Computed values

GeI6K2O18 (No. 148) by r2SCAN => wavenumber of the highest-lying longitudinal polar phonon 833 cm^-1
skippenite (Bi2Se2Te), at 300 K by r2SCAN+rVV10 => v_median of heat carriers along the axis of smallest κ 0.85 km/s, median phonon lifetime (heat-carrying modes, minimum-κ direction) 54 ps
AgCd2GaSe4 (I-42m) by r2SCAN+rVV10 => Ag root mean square displacement (1D RMSD) at 0 K 0.056 Å, Cd root mean square displacement (1D RMSD) at 0 K 0.048 Å, Ga root mean square displacement (1D RMSD) at 0 K 0.045 Å, Se root mean square displacement (1D RMSD) at 0 K 0.046 Å
Mg2GeS4 (Pnma) by r2SCAN => mean force-constant self-term for Mg 79 N/m, mean force-constant self-term for Ge 275 N/m, mean force-constant self-term for S 138 N/m